iridium thermal ALD on the Ir(111) surface by alternating IrCl3 and O2 pulses, doses: 10 Pa for 2 s then 100 Pa for 10 s, with 5 s purges by a mean-field microkinetic model on r2SCAN+rVV10//rev-vdW-DF2 (worse than guessing on published processes) (remark: this model missed its lab check; unlimited, CVD-like growth from an endless supply of gas, with solid IrO2 favoured) => net Ir atom uptake per ALD cycle at 300 °C 0.19 atoms/nm², net Ir atom uptake per ALD cycle at 400 °C 50 atoms/nm²